First-principles data

When a two-dimensional structure of ordered Hf0.25Zr0.75S2 is calculated with DFT (PBE), the formation energy is -1.57 eV/atom. We ran PET-OMat-S (machine-learned potential) on CdHg2Te3 in C2 and found that its formation energy is -0.20 eV/atom. We ran SevenNet-0 (machine-learned potential) on PbCaZr2O6 in R3m, #160 and found that its formation energy is -2.81 eV/atom. When ReO3-type WO3 is calculated with DFT (PBE) (remark: doubtful: it includes the strain energy of another functional's geometry), the formation energy is -2.22 eV/atom. Experiment gives it a formation enthalpy of -843 kJ/mol, or -2.18 eV/atom (ReO3 type). We ran DFT (PBE) on ordered ScIn0.5Ga0.5O3 in R3, #146 and found that its formation energy is -2.58 eV/atom. When Sr2HfRuO6 in C2/m is calculated with vdW-DF2, the formation energy is -2.98 eV/atom. When Nb2Ru3Ag in R-3m is calculated with DFT-LDA, the formation energy is 0.28 eV/atom. We ran DFT (PBEsol) on ordered PbZr0.5Ti0.5O3 in Amm2, #38 and found that its formation energy is -2.44 eV/atom. We ran rVV10 on AlB2N3 in R32, #155 and found that its formation energy is -0.87 eV/atom. When MgNiO2 in P3m1, #156 is calculated with revPBE (remark: doubtful: it includes the strain energy of another functional's geometry), the formation energy is -1.48 eV/atom. We ran r2SCAN+D3(BJ) on α-quartz SiO2 (remark: doubtful: it includes the strain energy of another functional's geometry) and found that its formation energy is -3.07 eV/atom. Experimentally, it has a formation enthalpy of -911 kJ/mol (α-quartz, 298 K). We ran DFT-LDA on ordered Sb2Se1.5Te1.5 in Cm, #8 (remark: doubtful: it includes the strain energy of another functional's geometry) and found that its formation energy is -0.13 eV/atom. When SmTe in Fm-3m, #225 is calculated with DFT-LDA, the formation energy is -1.69 eV/atom. When Pb2NbZrO6 in P4/mmm, #123 is calculated with DFT-LDA (remark: doubtful: it includes the strain energy of another functional's geometry), the formation energy is -2.50 eV/atom. We ran vdW-DF-cx on Cd3BeSe4 in Cmmm, #65 (remark: doubtful: it includes the strain energy of another functional's geometry) and found that its formation energy is -0.43 eV/atom. When CdMgSe2 in P-6m2 is calculated with rev-vdW-DF2, the formation energy is -0.66 eV/atom. When Pb3C2Ge in P3m1 is calculated with PET-OMAD-S (machine-learned potential), the formation energy is 1.20 eV/atom. We ran DFT (PBEsol) on CdCuO2 in R3m, #160 (remark: doubtful: it includes the strain energy of another functional's geometry) and found that its formation energy is -0.61 eV/atom. We ran PBEsol+D3(BJ) on NaMg4LaBi4 in P2/m, #10 (remark: doubtful: it includes the strain energy of another functional's geometry) and found that its formation energy is -0.46 eV/atom. We ran PBE+D3(BJ) on As3SbSe3Te3 in Pm, #6 and found that its formation energy is -0.07 eV/atom. We ran DFT-LDA on CuBiAsCl in P3m1 and found that its formation energy is -0.25 eV/atom. We ran PET-OMat-S (machine-learned potential) on a two-dimensional structure of TaTe2 and found that its formation energy is -0.33 eV/atom. When TiGeSi2O8 in Immm is calculated with DFT (PBEsol), the formation energy is -2.56 eV/atom. We ran DFT-LDA on SnSi2CGe2 in P3m1 (remark: doubtful: it includes the strain energy of another functional's geometry) and found that its formation energy is 0.28 eV/atom.